Computed values

crystal	system	method	remark	energy of reaction with all species adsorbed separately [eV]
reaction Ru(tmm)(CO)3* + O* → Ru(CO)3* + CH2C(CH2)CH2O* on Ru(0001)	tmm: trimethylenemethane	r2SCAN+rVV10//rev-vdW-DF2	this method puts whole depositions too far uphill	0.10